Formula	Space group	Method	θ_D from the mean sound velocity [K]
NaLaTe₂	R3̄m	HSE06	182.5